r2SCAN+rVV10 predicts that the band of the Hf-N stretch of N bonded to two C and Hf (mixed with the rock of CH3 bonded to N; symmetric N-C stretch of CH3 bonded to N; one mode per cell) at the reacting site before the step O-H* + (O)2Hf(C5H5)(NMe2)* → (O)3Hf(C5H5)* + HNMe2 (earlier: HfCp(NMe2)3 binds at O-H and loses NMe2 as HNMe2, then the grafted group loses NMe2 as HNMe2 to another O-H) on amorphous SiO₂ surface with 4.1 OH groups per nm² (supercell cross-section 1.5 nm²) (remark: one small patch, and a learned potential made the glass) has a bond length averaged over the stretching bonds of 2.005 Å, a Cartesian interatomic force constant along the bond of 18.7 eV/Å² and a contribution of the assigned motion to the band of 47 %.